First-principles data

When the reaction Si-H + HF → Si-F + H2 of one molecule with one Si-H bond in a-SiC:H with 42 at.% H (modeled as Si40C44H60) (at one 1.49 Å bond picked as typical, with the attacked Si bonded to 2 H and 2 C, and the leaving H to 1 Si) is calculated with transition-state theory on r²SCAN+rVV10 (remark: not checked against measurements; the glass is a bond-switching model; no tunnelling or back reaction), the log10 of the prefactor in s⁻¹ (including the zero-point term, 900 °C) is 12.8. We ran ωB97X-D3(BJ) on gaseous AuS (name: gold monosulfide) and found that its Hirshfeld charge on the Au atom is 0.21 e, its Hirshfeld charge on the S atom is -0.21 e, its Hirshfeld spin population on the Au atom is 0.10 and its Hirshfeld spin population on the S atom is 0.90. We ran rev-vdW-DF2 on r²SCAN+rVV10 geometries on the reaction Si-C + H2O → Si-OH + H-C of one molecule with one Si-C bond in amorphous silicon oxycarbide with 9% C and no H (modelled as Si42C10O64) (at one 2.05 Å bond picked for a low transition state, with the attacked Si bonded to 2 O and 2 C, and the leaving C to 4 Si at angles of 100°, 101° and 113° to the bond) (remark: not checked against measurements; the glass is a bond-switching model) and found that its energy of the molecule beside the bond before it reacts (relative to the free gas and the empty glass) is -0.39 eV. We ran r²SCAN+rVV10 on Hf0.5Zr0.5O2 in the antipolar Pbca structure with a cation-site Ge doping level of 6.25% (clamped to the polar phase's (001) plane at 0% biaxial strain, in its own lowest orientation, one quasi-random Hf15Zr15Ge2O64 cell) (remark: not checked against measurements) and found that its energy relative to the polar Pca21 film is 15.9 meV per formula unit. When the aqueous equilibrium [Hg(H2O)6]²⁺ + C5H7O2⁻ ⇌ [Hg(C5H7O2)(H2O)]⁺ + 5 H2O (ligand, in any protonation state: acetylacetonate) is calculated with LC-ωPBE-D3(BJ)/SMD//B3LYP-D4 with no outer waters (remark: the same calculation in ωB97M-V/SMD missed its lab check; the method's mean absolute error on like measurements is 8.8 log units), the log10 of the binding constant at 25 °C is 24.7. We ran r2SCAN meta-GGA on a Ga atom (bonded to 4 O; 2.98 Å from the defect) at interstitial H (charge -1; as H on metal; nearest metals Zn at 1.7 Å, Ga at 1.8 Å, Zn at 2.7 Å, Ga at 2.9 Å and Zn at 3.0 Å) in amorphous InGaZnO4 (remark: such values missed their lab check; a learned potential made the glass; usually not the lowest form at this charge) and found that its quadrupole coupling C_Q of ⁷¹Ga is 11.8 MHz and its field-gradient asymmetry η is 0.22. We ran PBE0-D3(BJ)/SMD//B3LYP-D4 with no outer waters and a literature proton hydration energy on the aqueous half-reaction [IrCl5(H2O)]⁻ + e⁻ ⇌ [IrCl5(H2O)]²⁻ (remark: the same calculation in ωB97M-V/SMD missed its lab check; the method's mean absolute error on like measurements is 0.38 V) and found that its standard reduction potential vs SHE is 0.79 V. We ran ωB97X-D3(BJ) on gaseous Ru(allyl)Br(CO)2⁺ (doublet, cation of: (allyl)bromodicarbonylruthenium) and found that its C-Ru-C angle is 91 degrees, its smallest C-Ru-allyl angle is 99 degrees and its largest C-Ru-allyl angle is 120 degrees. We ran optB88-vdW//r²SCAN+rVV10 on the reaction RuCpEt(CO)2 → Ru(C5H5)Et(CO)* + CO (RuCpEt(CO)2 = dicarbonyl(cyclopentadienyl)(ethyl)ruthenium) at a full inhibitor layer of acetic acid (bound by AcOH + OH* → C2H3O2* + H2O; 0.7 per nm²) on SiOCH, modeled as methylated amorphous SiO2 with 2.8 Si-CH3 and 1.4 OH per nm² (1.45 nm² cell) (remark: not checked against measurements; one patch of a glass that a learned potential made; the slab may have a lower form) and found that its reaction energy (from the separated reactants to the adsorbed products) is 1.14 eV and its reaction energy (from the separated reactants to the separated products) is 1.48 eV. We ran BEEF-vdW on rescaled rev-vdW-DF2 geometries on a single Ni-for-Pd substitution in the uppermost atomic plane of Pd(100) (remark: the same calculation in rev-vdW-DF2 missed its lab check on pure metals; magnetic, but relaxed without spin) and found that its substitution energy (Ni taken from ferromagnetic solid Ni, Pd returned to solid Pd) is 0.37 eV. We ran rev-vdW-DF2 on Al(CH2CHCH2)(N(CH3)2)2 on the Al/Ir-terminated IrAl(110) surface (remark: this method missed its lab check) and found that its adsorption energy (negative if bound) is -3.59 eV and its formation energy (against Al(s), CH4(g), NH3(g) and H2(g)) is 3.08 eV. We ran scalar-relativistic r²SCAN on the Cs–Bi pair (neutral atoms, isolated) (lowest electronic state found, positive if the Bi end is positive) and found that its dipole moment (0.4 Å apart) is -4.65 D, its dipole moment (0.45 Å apart) is -4.77 D, its dipole moment (0.5 Å apart) is -3.34 D, its dipole moment (0.6 Å apart) is -1.03 D, its dipole moment (0.7 Å apart) is 0.14 D and its dipole moment (0.8 Å apart) is 0.63 D. We ran RPBE on r²SCAN+rVV10 geometries on one In atom on a defect-free, freestanding hexagonal SiO2 bilayer (remark: the same calculation in r2SCAN+rVV10 missed its lab check) and found that its binding energy (at its deepest site, against the free atom, positive if bound) is -0.16 eV and its energy relative to the free atom (at the transition state for passing through) is 2.41 eV. We ran PBE0-D3(BJ) on the gas-phase reaction GeCl4 → GeCl3 + Cl and found that its Ge-Cl distance to the leaving ligand in the reactant is 2.113 Å, its total Wiberg-Mayer bond order to the leaving ligand is 0.90, its relaxed force constant of the bond that breaks is 276 N/m, its Bader charge on the leaving ligand in the reactant is -0.50 e and its electronic dissociation energy to unrelaxed fragments is 371 kJ/mol. When Mn on the Si site (Mn_{Si}) in 4H-SiC (in its lowest form at each charge) is calculated with HSE06 hybrid DFT (remark: a doubtful electronic state; not checked against measurements), the change in formation energy at a hydrostatic volume change of -1.5% (charge -1, Fermi level at the valence band top) is 114 meV, the change in formation energy at a hydrostatic volume change of +1.5% (charge -1, Fermi level at the valence band top) is -114 meV, the change in formation energy at -2% biaxial strain in the (001) plane (charge -1, Fermi level at the valence band top) is 136 meV, the change in formation energy at +2% biaxial strain in the (001) plane (charge -1, Fermi level at the valence band top) is -524 meV and the change in formation energy at +1% strain under uniaxial stress along [100] (charge -1, Fermi level at the valence band top) is -132 meV. When the Mn–Ru pair (neutral atoms, isolated) (lowest electronic state found, head-on collision, by centre-of-mass energy) is calculated with scalar-relativistic MP2 (remark: not checked against measurements; far from CCSD(T), as second order isn't enough), the distance of closest approach (at 30 eV) is 1.200 Å. We ran optB88-vdW//rev-vdW-DF2 on the reaction MoO2NBr* + H* → MoO2N* + HBr* on Mo/N-terminated β-Mo2N(001) (remark: this method puts whole depositions too far uphill) and found that its reaction energy (each species adsorbed separately) is 1.81 eV. We ran ωB97M-V//ωB97X-D3(BJ) on the gas-phase dissociation GeMe2⁻ → GeMe + CH3⁻ (remark: not checked against measurements) and found that its dissociation energy at 0 K is 3.14 eV. When a single Ir adatom on Co(0001) under 3% of biaxial compression is calculated with transition-state theory on RPBE (remark: not checked against measurements), the rate per path of hopping in the easiest direction (25 °C) is 1.5e+10 s⁻¹ and the rate per path of hopping in the easiest direction (100 °C) is 3.9e+10 s⁻¹. We ran harmonic transition-state theory on optB88-vdW//rev-vdW-DF2 on the elementary step CN* → C* + N* on Ti5Si3(0001) (Si/Ti-terminated) (remark: the same calculation in rev-vdW-DF2 missed its lab check on barriers; the program warned about an electronic state) and found that its log10 of the forward rate constant in s⁻¹ (200 °C) is -2.8, its log10 of the forward rate constant in s⁻¹ (300 °C) is 0.0 and its log10 of the forward rate constant in s⁻¹ (400 °C) is 1.9. We ran r²SCAN+rVV10 on rescaled PBEsol geometries on the loosely packed step along the [11-2] direction on the (111) facet of Cu [Fm-3m] (unreconstructed, one layer high, from the vicinal (243) surface with terraces 7.6 Å wide) (remark: such dipoles came out smaller than the few measured ones) and found that its step dipole moment per period (positive if it lowers the work function) is 0.315 D. When inward transport of oxygen atoms at the (111)-oriented iridium surface (the most weakly bound atom of an adsorbed layer of 10.3 O atoms/nm² (6 per cell), with the others left on the surface, from its most stable site up to 2.15 Å deep to that 2.15 to 4.3 Å deep) is calculated with rev-vdW-DF2 + harmonic transition-state theory (remark: not checked against measurements), the log10 of the rate constant in s⁻¹ (200 °C) is -18.0, the log10 of the rate constant in s⁻¹ (300 °C) is -12.5 and the log10 of the rate constant in s⁻¹ (400 °C) is -8.7. When the etch step CHF3(g) → CHF2 (on 1 O and 1 Ti) + F (on 1 Ti) (CHF3 breaking its C-F bond) on clean anatase TiO2(101) (1.16 nm² cell) is calculated with ωB97M-V//r²SCAN+rVV10 (remark: not checked against measurements), the activation barrier (from the adsorbed state) is 1.74 eV, the transition-state energy (relative to the separated reactants) is 1.23 eV, the reverse barrier is 2.53 eV and the overall barrier (largest rise from any state to a later one) is 1.74 eV. We ran r2SCAN meta-GGA on Ag on the Ge site (Ag_{Ge}) in zinc-blende Ge0.5Si0.5 (remark: this charge state isn't settled) and found that its Bader charge of the Ag atom (defect charge +1) is -0.44 e. When the Sn vacancy (V_{Sn}) in rutile SnO2 [P4_2/mnm] (charge -3, spin 1/2, about C1 symmetry, nucleus: Sn with 6 O at 1.93 to 2.12 Å, 2.1 Å from the atom with the most spin) is calculated with PBEsol on HSE06 geometries (remark: the isotropic part lacks core polarization), the isotropic ¹¹⁹Sn hyperfine coupling a is 212 MHz and the axial ¹¹⁹Sn hyperfine coupling b (A∥ = a + 2b) is 4.55 MHz. When the reaction [CH3O3S]* + Ru(EtCp)2 → EtCp* + [CH3O3S]Ru(EtCp)* (Ru(EtCp)2 = bis(ethylcyclopentadienyl)ruthenium) at a full inhibitor layer of methanesulfonic acid (bound by MeSO3H → CH3SO3* + ½ H2; 5.7 per nm²), less one molecule per cell, on pristine Ru(0001) (1.57 nm² cell, gas at 10 Pa) is calculated with transition-state theory on optB88-vdW//r²SCAN+rVV10 (remark: not checked against measurements; from a constrained structure, not a true saddle; with estimated vibrations), the log10 of the rate constant of the reaction from the adsorbed state in s⁻¹ (250 °C) is -51.7. We ran r²SCAN+rVV10 on BMe3 adsorbed on hydroxylated monoclinic HfO2(-111), with 2.3 terminal OH and 2.3 bridging OH per nm² (coverage 0.76 per nm², intact) and found that its net Bader charge on the adsorbate is -0.02 e and its vacuum level shift on adsorption is 0.44 eV. We ran ωB97X-D3(BJ) on gaseous Ir(SiH3)(CO)⁺ (doublet, rearranged, cation of: carbonyl(silyl)iridium) and found that its Ir-Si distance is 2.183 Å and its Ir-C distance is 1.954 Å. When an interstitial O2 molecule in amorphous In-Zn oxide (In:Zn = 1:3) (at a site beside a void where it rests at charge 0 as a triplet O2 molecule, with O bonded to Zn at 2.23 Å, and O bonded to In at 2.48 Å) is calculated with HSE06 (relaxed in HSE06) (remark: a learned potential made the glass; not checked against measurements, and a related check on crystals missed; one site in one model), the effective correlation energy U is 0.97 eV. We ran rev-vdW-DF2//r²SCAN+rVV10 on the etch step (*Ge)GeCl3 + HCl(g) → *GeH + GeCl4(g) (HCl breaking the last Ge-Ge back bond; once the site has reacted with 2 HCl) on Ge(111), with one Cl on each top Ge atom (1.25 nm² cell) (remark: not checked against measurements; includes the strain of a crowded layer) and found that its adsorption energy before reaction (negative if bound) is -0.15 eV. When wurtzite Al0.75Sc0.25N with Ge on 6.25% of the cation sites and compensating vacancies on 2.08% of the cation sites (stress-free, one quasi-random Al32Sc12Ge3N48 cell, uniform polarization reversal through the layered hexagonal structure) is calculated with r²SCAN+rVV10, the mean travel of the anions relative to the cations is 1.086 Å and the effective charge of an anion over its travel is -3.01 e. We ran r²SCAN with semicore states on an In atom (bonded to 6 O at 2.07 to 2.27 Å) in amorphous In-Zn oxide (In:Zn = 2:1) (defect-free, quenched sample 2) (remark: such values missed their lab check, which had only other elements; a learned potential made the glass) and found that its quadrupole coupling C_Q of ¹¹⁵In is -184 MHz.